Computed values

formula	space group	system	functional	remark	result
orthorhombic chromium tetraboride	Immm, No. 71	(0 0 1) facet, top layer 2 B, then Cr	DFT (r2SCAN)	-	outer atoms move out from slab middle (B) -0.05 Å
monoclinic CeCoGa	C2/m, No. 12	(0 0 1) facet, top layer Ce, then CoGa	DFT (r2SCAN)	-	outer atoms move out from slab middle (Ce) -0.07 Å
rhombohedral Ba4RhO6	R-3c, No. 167	(10-11) facet, top layer a half layer of Rh, then 2 O, from the bulk band edges	hybrid DFT (HSE06)	-	electron affinity 2.5 eV
trigonal Hf2N2S	P-3m1, No. 164	aluminum incorporated on the hafnium sublattice, growth conditions giving the lowest defect formation energy	r2SCAN with HSE06 band edges	-	formation energy with Fermi level in mid gap 1.77 eV
monoclinic hafnium oxide	-	nitrogen interstitial defect neighboring fluorine incorporated on the oxygen sublattice	hybrid DFT (HSE06)	F_O–N_i can rearrange into a lower defect; shallow levels aren't counted	highest stable charge 4 e
TmP5	P21/m	(10-2) surface, ending in half a plane of P over TmP2	DFT (r2SCAN)	4f levels left out	tensile surface stress averaged over directions 0.3 N/m
orthorhombic SrCa2Te3	Immm, No. 71	fluorine incorporated on the tellurium sublattice, on the 4j site with fractional coordinates 0.5, 0, 0.17	hybrid DFT (HSE06)	further charges may be stable	transition level above valence band (+1/0) 2.29 eV; transition level below conduction band (+1/0) 0.04 eV
monoclinic K3NdV2O8	P21/m, No. 11	(1 0 0) facet, top layer a half layer of K, then O, from the bulk band edges	hybrid DFT (HSE06)	4f levels left out	electron affinity 0.6 eV
B2 NiAl	Pm-3m	dilute Si solute	DFT (r2SCAN)	it replaces Al; with a chemical potential of -1.14 eV for the replaced atom	heat of solution from its element -0.76 eV
orthorhombic SrMgGe	Pnma, No. 62	arsenic incorporated on the germanium sublattice	r2SCAN with HSE06 band edges	further charges may be stable	transition level above valence band (+1/0) 0.39 eV; transition level below conduction band (+1/0) 0.01 eV
corundum-type Mg4Nb2O9	-	oxygen vacancy, 6f position, fractional coordinates 0.29, 0, 0.25	r2SCAN with HSE06 band edges	further charges may be stable	emission width at 300 K (hole capture at charge +1) 0.69 eV
monoclinic SrCa5O6	C2/m, No. 12	calcium vacancy, Wyckoff position 4g (0, 0.33, 0), chemical potential limit giving the lowest defect formation energy	r2SCAN with HSE06 band edges	-	formation energy with Fermi level at valence band top (charge +2) 3.69 eV; formation energy with Fermi level at valence band top (charge +1) 3.71 eV; formation energy with Fermi level at valence band top (charge -1) 4.12 eV; formation energy with Fermi level at valence band top (charge -2) 5.51 eV
LiGaW2O8	P2/c	Si on Ga's site, in the growth that favours it most	r2SCAN with HSE06 band edges	further charges may be stable	formation energy with Fermi level at valence band top (charge +1) -1.95 eV; formation energy with Fermi level at valence band top (charge 0) 1.81 eV
α-quartz silica	P3221, No. 154	sodium interstitial defect neighboring zirconium incorporated on the silicon sublattice	PBE0	the host may rearrange around Zr_Si–Na_i(-1)	transition level above valence band (+1/-1) 6.70 eV
monoclinic La8CoRuRh2	P2/m, No. 10	(0 1 0) facet, top layer a half layer of La2Co, then La2Rh	DFT (r2SCAN)	-	surface energy 0.9 J/m2
monoclinic yttrium carbodiimide	C2/m, No. 12	(0 1 0) facet, top layer Y2C3N6, then Y2C3N6, from the bulk band edges	DFT (r2SCAN)	-	electron affinity 2.7 eV